Computed values

Crystal & Case & Method & Remark & Result \\
\hline
a-InZnO (In:Zn = 5:1) & In atom (bonded to 5 O at 2.11 to 2.22 Å), pristine structure from quench run 7 & r²SCAN & such values missed their lab check, which had only other elements; a learned potential made the glass & nuclear quadrupole interaction constant C_Q(¹¹⁵In) 113 MHz; quadrupolar asymmetry 0.85 \\
a-InZnO (In:Zn = 2:1) & In atom (bonded to 6 O at 2.12 to 2.30 Å) (the lower in coupling of 2 such), pristine structure from quench run 8 & HSE06 on r2SCAN geometries & such values missed their lab check, which had only other elements; a learned potential made the glass & nuclear quadrupole interaction constant C_Q(¹¹⁵In) 51 MHz \\
a-InGaO (In:Ga = 3:1) & In atom (bonded to 4 O; to 5 O without the defect; 2.29 Å from the defect) at an O vacancy (charge 0; the missing O was bonded to 2 In and 1 Ga; nearest metals In at 1.6 Å, Ga at 1.6 Å, In at 2.3 Å, In at 3.2 Å and Ga at 3.5 Å) & r²SCAN & such values missed their lab check, which had only other elements; a learned potential made the glass & nuclear quadrupole interaction constant C_Q(¹¹⁵In) -364 MHz; quadrupolar asymmetry 0.63 \\
amorphous multicomponent oxide with In, Ga and Zn cations in a mole ratio of 1:3:6 & In atom (bonded to 5 O; 3.73 Å from the defect) at an O vacancy with one H 4.0 Å away (charge -1; as H on metal; the missing O was bonded to 2 Ga and 2 Zn; the metals nearest to the vacant site are Ga at 1.3 Å, Zn at 1.8 Å, Zn at 2.0 Å, Zn at 3.1 Å and Ga at 3.6 Å) & r²SCAN & such values missed their lab check, which had only other elements; a learned potential made the glass; metals trap two of the electrons, and in HSE06 such forms are almost never as stable as charge +1; includes a lasting rearrangement of the glass & nuclear quadrupole interaction constant C_Q(¹¹⁵In) 250 MHz; quadrupolar asymmetry 0.88 \\
a-InGaO (In:Ga = 2:1) & In atom (bonded to 6 O; 2.64 Å from the defect) at an O vacancy (charge 0; the missing O was bonded to 2 In and 1 Ga; nearest metals In at 1.6 Å, Ga at 1.7 Å, In at 2.6 Å, In at 3.3 Å and In at 3.6 Å) & LAK on r2SCAN geometries & such values missed their lab check, which had only other elements; a learned potential made the glass & nuclear quadrupole interaction constant C_Q(¹¹⁵In) -315 MHz \\
amorphous multicomponent oxide with In, Ga and Zn cations in a mole ratio of 10:1:1 & In atom (bonded to 6 O; to 5 O without the defect; 3.76 Å from the defect) at an O vacancy (charge +2; the missing O was bonded to 2 In and 2 Zn; nearest metals Zn at 2.2 Å, In at 2.3 Å, In at 2.5 Å, Zn at 2.5 Å and In at 3.4 Å) & r²SCAN & such values missed their lab check, which had only other elements; a learned potential made the glass & nuclear quadrupole interaction constant C_Q(¹¹⁵In) -265 MHz; quadrupolar asymmetry 0.68 \\
amorphous multicomponent oxide with In, Ga and Zn cations in a mole ratio of 5:1:3 & In atom (bonded to 6 O; 3.95 Å from the defect) at an O vacancy holding one H (charge +1; as H on metal; the missing O was bonded to 2 In and 2 Zn; nearest metals Zn at 1.8 Å, In at 2.2 Å, In at 2.2 Å, Zn at 2.9 Å and Zn at 3.5 Å) & HSE06 on r2SCAN geometries & such values missed their lab check, which had only other elements; a learned potential made the glass & nuclear quadrupole interaction constant C_Q(¹¹⁵In) -145 MHz \\
amorphous multicomponent oxide with In, Ga and Zn cations in a mole ratio of 2:1:2 & In atom (bonded to 5 O; 3.23 Å from the defect) at interstitial H (charge -1; as H on metal; nearest metals Zn at 1.7 Å, Zn at 1.7 Å, In at 3.2 Å, In at 3.2 Å and Zn at 3.5 Å) & HSE06 on r2SCAN geometries & such values missed their lab check, which had only other elements; a learned potential made the glass; usually not the lowest form at this charge & nuclear quadrupole interaction constant C_Q(¹¹⁵In) -222 MHz \\
a-InGaO (In:Ga = 1:1) & In atom (with a share of the trapped electrons; neighbours O at 2.10, 2.13, 2.15 and 2.18 Å; nearest metal In at 2.93 Å; 1.54 Å from the defect) at an O vacancy with one H 3.7 Å away (charge -1; as H on metal; the missing O was bonded to 1 In and 2 Ga; the metals nearest to the vacant site are In at 1.5 Å, In at 2.0 Å, In at 2.4 Å, In at 3.3 Å and Ga at 3.3 Å) & LAK on r2SCAN geometries & such values missed their lab check, which had only other elements; a learned potential made the glass; it may ionize in a larger cell; metals trap two of the electrons, and in HSE06 such forms are almost never as stable as charge +1 & nuclear quadrupole interaction constant C_Q(¹¹⁵In) 219 MHz; quadrupolar asymmetry 0.76 \\
a-InZnO (In:Zn = 1:2) & In atom (bonded to 6 O at 2.12 to 2.53 Å), pristine structure from quench run 3 & r²SCAN & such values missed their lab check, which had only other elements; a learned potential made the glass & nuclear quadrupole interaction constant C_Q(¹¹⁵In) 159 MHz; quadrupolar asymmetry 0.23 \\
amorphous In$_{2}$O$_{3}$ & In atom (bonded to 5 O and 1 H; to 5 O without the defect; 2.00 Å from the defect) at interstitial H (charge -1; as H on metal; nearest metals In at 1.8 Å, In at 2.0 Å, In at 3.1 Å, In at 3.2 Å and In at 3.2 Å) & LAK on r2SCAN geometries & such values missed their lab check, which had only other elements; a learned potential made the glass; usually not the lowest form at this charge; the sign means little, as η is near 1 & nuclear quadrupole interaction constant C_Q(¹¹⁵In) -119 MHz \\
amorphous multicomponent oxide with In, Ga and Zn cations in a mole ratio of 2:3:1 & In atom (bonded to 5 O at 2.04 to 2.38 Å), pristine structure from quench run 5 & HSE06 on r2SCAN geometries & such values missed their lab check, which had only other elements; a learned potential made the glass; the sign means little, as η is near 1 & nuclear quadrupole interaction constant C_Q(¹¹⁵In) -255 MHz \\
amorphous multicomponent oxide with In, Ga and Zn cations in a mole ratio of 1:4:1 & In atom (bonded to 5 O; to 4 O without the defect; 3.85 Å from the defect) at interstitial H (charge -1; as a hydroxyl; nearest metals Ga at 2.4 Å, Ga at 2.5 Å, In at 2.5 Å, Ga at 3.3 Å and Ga at 3.5 Å) & HSE06 on r2SCAN geometries & such values missed their lab check, which had only other elements; a learned potential made the glass; the structure isn't a minimum in HSE06; metals trap two of the electrons, and in HSE06 such forms are almost never as stable as charge +1; includes a lasting rearrangement of the glass & nuclear quadrupole interaction constant C_Q(¹¹⁵In) -267 MHz \\
a-InGaO (In:Ga = 1:2) & In atom (bonded to 5 O and 1 H; to 6 O without the defect; 2.00 Å from the defect) at an O vacancy with one H 2.7 Å away (charge -1; as H on metal; the missing O was bonded to 1 In and 2 Ga; the metals nearest to the vacant site are Ga at 0.8 Å, In at 2.3 Å, Ga at 2.8 Å, Ga at 3.2 Å and Ga at 3.5 Å) & LAK on r2SCAN geometries & such values missed their lab check, which had only other elements; a learned potential made the glass; metals trap two of the electrons, and in HSE06 such forms are almost never as stable as charge +1; the sign means little, as η is near 1 & nuclear quadrupole interaction constant C_Q(¹¹⁵In) -115 MHz \\
amorphous InGaZnO4 (cooled at 3 K/ps) & In atom (neighbours O at 2.19, 2.20, 2.20, 2.29 and 2.63 Å; H at 1.76 Å; nearest metal Zn at 3.03 Å; 1.76 Å from the defect) at an O vacancy holding two H (charge 0; as two H on metals; the missing O was bonded to 2 In and 2 Zn; nearest metals In at 2.0 Å, Zn at 2.0 Å, Zn at 2.2 Å, In at 2.7 Å and Ga at 3.3 Å) & HSE06 on r2SCAN geometries & such values missed their lab check, which had only other elements; a learned potential made the glass & nuclear quadrupole interaction constant C_Q(¹¹⁵In) -343 MHz; quadrupolar asymmetry 0.39 \\
a-InGaO (In:Ga = 1:5) & In atom (with a share of the trapped electrons; neighbours O at 2.11, 2.18, 2.22 and 2.47 Å; nearest metal Ga at 2.68 Å; 3.66 Å from the defect) at interstitial H (charge -1; as a hydroxyl; nearest metals Ga at 2.2 Å, Ga at 2.3 Å, Ga at 2.3 Å, Ga at 2.6 Å and Ga at 2.7 Å) & r²SCAN & such values missed their lab check, which had only other elements; a learned potential made the glass; metals trap two of the electrons, and in HSE06 such forms are almost never as stable as charge +1; includes a lasting rearrangement of the glass & nuclear quadrupole interaction constant C_Q(¹¹⁵In) -273 MHz; quadrupolar asymmetry 0.64 \\
amorphous In-Ga-Zn oxide (In:Ga:Zn = 3:2:1) & In atom (bonded to 6 O at 2.09 to 2.28 Å), defect-free, quenched sample 3 & r²SCAN & such values missed their lab check, which had only other elements; a learned potential made the glass; the sign means little, as η is near 1 & nuclear quadrupole interaction constant C_Q(¹¹⁵In) 97 MHz; quadrupolar asymmetry 0.94 \\
amorphous In-Ga-Zn oxide (In:Ga:Zn = 3:1:1) & In atom (bonded to 6 O at 2.07 to 2.25 Å), defect-free, quenched sample 5 & r²SCAN & such values missed their lab check, which had only other elements; a learned potential made the glass & nuclear quadrupole interaction constant C_Q(¹¹⁵In) -195 MHz; quadrupolar asymmetry 0.69 \\
amorphous multicomponent oxide with In, Ga and Zn cations in a mole ratio of 2:1:1 & In atom (bonded to 6 O at 2.15 to 2.35 Å), pristine structure from quench run 8 & r²SCAN & such values missed their lab check, which had only other elements; a learned potential made the glass & nuclear quadrupole interaction constant C_Q(¹¹⁵In) -135 MHz; quadrupolar asymmetry 0.68 \\
amorphous multicomponent oxide with In, Ga and Zn cations in a mole ratio of 2:1:3 & In atom (with a share of the trapped electrons; neighbours O at 2.18, 2.20, 2.27 and 2.34 Å; nearest metal Zn at 2.80 Å; 4.44 Å from the defect) at interstitial H (charge -1; as a hydroxyl; nearest metals Zn at 2.3 Å, Zn at 2.3 Å, Zn at 2.5 Å, Zn at 2.6 Å and Zn at 2.8 Å) & HSE06 on r2SCAN geometries & such values missed their lab check, which had only other elements; a learned potential made the glass; metals trap two of the electrons, and in HSE06 such forms are almost never as stable as charge +1; includes a lasting rearrangement of the glass & nuclear quadrupole interaction constant C_Q(¹¹⁵In) -219 MHz; quadrupolar asymmetry 0.26 \\